crystal	space group	theory	cell volume per atom [Å3/atom]
CsAgF5	P21, #4	DFT-PBEsol	19.2
V3O5(OH)	Cm, #8	r2SCAN+U+rVV10	9.6
Lu2Be3Si3C6	P31m	DFT-r2SCAN	10.8
Cs2CuGaCl6	Imm2, #44	r2SCAN+rVV10	25.8